When bis(2,4-dimethylpentadienyl)ruthenium adsorbed on a-SiO2 (4.1 OH/nm²) (1.45 nm² cell) is calculated with HSE06-D3(BJ)//r²SCAN+rVV10 (remark: not checked against measurements; one patch of a glass that a learned potential made; the slab has a lower form), the molecular adsorption energy (negative if bound) is -1.37 eV.

When methoxo(methyl)bis(methylcyclopentadienyl)hafnium adsorbed on Cu (111), bare (1.48 nm² cell) is calculated with RPBE//r²SCAN+rVV10 (remark: not checked against measurements), the molecular adsorption energy (negative if bound) is 0.59 eV.

When bis(cyclopentadienyl)dihydridomolybdenum adsorbed on a full inhibitor layer of acetic acid (bound by AcOH + OH* → C2H3O2* + H2O; 5.4 per nm²), less one molecule per cell, on a-Al2O3 (7.2 OH/nm²) (1.11 nm² cell) is calculated with HSE06-D3(BJ)//r²SCAN+rVV10 (remark: not checked against measurements; one patch of a glass that a learned potential made; the reference layer relaxed to a lower form; the slab has a lower form), the molecular adsorption energy (negative if bound) is -0.86 eV.

When HfCl4 adsorbed on a full inhibitor layer of iodoethane (bound by EtI → C2H4* + I* + ½ H2; 2.7 per nm²), less one molecule per cell, on W (110), bare (1.48 nm² cell) is calculated with rev-vdW-DF2//r²SCAN+rVV10 (remark: not checked against measurements; the inhibitors move aside, over an unknown barrier; the reference layer relaxed to a lower form), the molecular adsorption energy (negative if bound) is -1.67 eV.

We ran rev-vdW-DF2//r²SCAN+rVV10 on H2 adsorbed on TiN(111) slab with F adatoms filling all the positions that would continue the N sublattice (0.93 nm² cell) (remark: not checked against measurements) and found that its molecular adsorption energy (negative if bound) is -0.05 eV.

We ran r²SCAN+rVV10 on bis(cyclopentadienyl)cobalt adsorbed on a full inhibitor layer of aniline (bound by aniline → C6H6N* + ½ H2; 2.0 per nm²) on Co (0001), bare (1.47 nm² cell) (remark: not checked against measurements; the inhibitors move aside, over an unknown barrier) and found that its molecular adsorption energy (negative if bound) is -0.73 eV.

We ran r²SCAN+rVV10 on H2O adsorbed on a full inhibitor layer of trimethoxy(propyl)silane (bound by Si(nPr)(OMe)3 + H* → SiC5H13O2* + CH4O; 1.6 per nm²) on a-Ta2O5 (4.7 OH/nm²) (1.27 nm² cell) (remark: this method missed its lab check on layers' densities and losses; one patch of a glass that a learned potential made; the slab has a lower form) and found that its molecular adsorption energy (negative if bound) is -0.55 eV.

When WOCl4 adsorbed on amorphous Si3N4 with surface densities of 4.3 NH2 and 4.3 NH per nm² (1.16 nm² cell) is calculated with ωB97M-V//r²SCAN+rVV10 (remark: not checked against measurements; includes a surface proton's move; one patch of a glass that a learned potential made; the slab has a lower form), the molecular adsorption energy (negative if bound) is -2.03 eV.